Simulation summary

When Cu substituting for Cd in Cd2MnSbO6 (C2/m) (1 in 8) is calculated with AM05 (remark: not the ground state; doubtful: it includes the strain energy of another functional's geometry), the ΔE_sub is 2.3 eV.

When Ag substituting for Mg in MgF2 (Pbcn) (1 in 8) is calculated with r2SCAN, the ΔE_sub is 8.3 eV.

When Sn_Ag in monoclinic Ag2CO3 (1 of 12 replaced) is calculated with PET-OMat-S (machine-learned potential), the ΔE_sub is -0.8 eV.

When monoclinic AgZnInSe3 (No. 8) is calculated with r2SCAN, the calculated direct band gap is 0.395 eV.

We ran EAM (force field) on triclinic Fe4PdNi7 (No. 2) and found that its bulk modulus B_0 is 148 GPa.

We ran HSE12s on the (010) surface of MgZn2Te3 (Cc) (13.2 Å film) and found that its ionization energy is 5.9 eV.

When monoclinic Al4GaP2As3 (No. 8) is calculated with PBEsol, the hole conductivity effective mass (directional harmonic mean) is 0.357 m_0 and the energy relative to the composition-weighted average of Al5P2As3 and Ga5P2As3 in their Imm2 forms is 0.53 meV atom⁻¹.

We ran r2SCAN on Ga_In (site 2 of 2) in rhombohedral ScIn2CrO6 (No. 146) (1 of 8 replaced) and found that its net spin magnetisation per cell is 12 Bohr magnetons and its highest spin magnetic moment among all atomic sites is 2.587 Bohr magnetons.

When Ba2ZnAsSb (P21/m) is calculated with HSE06, the cell volume per atom is 35 Å3/atom.

We ran rVV10 on monoclinic TiMn2S6 (No. 12) and found that its bulk modulus B_0 is 37 GPa.

When LaAlPb2 (P-3m1) is calculated with PBEsol, the ρ_calc is 8.239 g/cc, the avg. NN distance r_NN is 2.998 Å, the a-axis length is 4.972 Å, the lattice constant c is 10.92 Å and the mean interatomic distance between lead and its 3 nearest neighbouring atoms is 2.918 Å.

We ran LDA on neutral Vac_Te in orthorhombic ordered ZnSe0.75Te0.25 (No. 25) (32-atom cell, μ_i = μ_i(pure element)) and found that its defect formation enthalpy ΔH_f is 1.7 eV.

When the (110) surface of NbRu5Si4 (P4/mmm) (4.1 Å film) is calculated with optB88-vdW, the workfunction is 5.0 eV.

When orthorhombic Fe3Co2PtNi6 (No. 25) is calculated with r²SCAN+rVV10, the electronic density of states near the Fermi level (within about 0.4 eV) is 0.546 states/eV per atom, the near-E_F spin polarization is -48.52 % and the highest spin magnetic moment among all atomic sites is 3.180 Bohr magnetons.

We ran r2SCAN on a (110)-oriented surface of tetragonal PtAg3Zn4 (No. 123) (thickness t = 10.2 Å) (remark: doubtful) and found that its electronic density of states near the Fermi level (within about 0.2 eV) is 0.352 states/eV per atom.

We ran EAM (force field) on a (100)-oriented surface of tetragonal Ag3Cu (No. 129) (thickness t = 4.3 Å) and found that its specific surface energy is 1.1 J m-2.

We ran HSE06 on a (010)-oriented surface of orthorhombic Ti3Ru3Ni2Al2 (No. 38) (thickness t = 8.3 Å) and found that its workfunction is 4.6 eV.

When neutral Cd_Sn (site 1 of 2) in orthorhombic CdSnO2 (No. 25) (24-atom simulation cell) is calculated with HSE06+D3(BJ) (remark: doubtful: a label or description may not fit the structure that was computed), the calculated E_LUMO − E_HOMO is 0.769 eV.

We ran r2SCAN on a (10-10)-oriented surface of rhombohedral ScMoO2 (No. 166) (thickness t = 4.4 Å) and found that its workfunction is 3.9 eV.

When Sr_Cd in rock salt CdSe (1 of 16 replaced) is calculated with PBEsol, the ΔE_sub is -3.0 eV.

We ran PBEsol+SOC on cubic UAl3 (No. 221) (remark: not the ground state) and found that its net magnetization is 0.4 μB per atom.

When the (001) surface of K2MgH4 (I4/mmm) (13.4 Å film) is calculated with HSE06, the ionization energy is 4.2 eV.

We ran HSE06 on a (001)-oriented surface of perovskite YbCoO3 (thickness t = 10.0 Å) (remark: 4f levels left out) and found that its ionization energy is 6.9 eV.

We ran TM on Sb_Sn (site 2 of 2) in trigonal HfNbSn2S8 (No. 156) (1 of 6 replaced) (remark: doubtful: it includes the strain energy of another functional's geometry) and found that its ΔE_sub is 1.2 eV.